Simulation summary

formula; system; method; remark; energy of the parent bulk crystal relative to the bulk monoclinic (P21/c) phase [meV per cation]
free-standing (100) slab of cubic (Fm-3m) HfO₂ with 8 cation layers; adsorbate-free, no symmetry breaking allowed; PBEsol on r2SCAN+rVV10 geometries; not checked against measurements; 203.4
free-standing (110) slab of cubic (Fm-3m) ZrO₂ with 8 cation layers; clean surface; r2SCAN on r2SCAN+rVV10 geometries; not checked against measurements; 167.6